Q: What does rev-vdW-DF2 give for Rh(hfac)(CO)2* → Rh(CF3C(O)CC(CF3)O)(CO)2* + H* on Rh(111) + 2.5 CH3/nm² (1.57 nm² cell, hfac: hexafluoroacetylacetonate) (remark: this method missed its lab check on clean surfaces' barriers; the search may have missed a lower arrangement of the layer)?
A: The intrinsic activation energy of the surface step, from the adsorbed reactant is 1.48 eV, the apparent activation energy relative to the gas-phase reactant is -1.98 eV and the ΔE_TS relative to the clean surface (gas-phase reference for both) is 0.04 eV.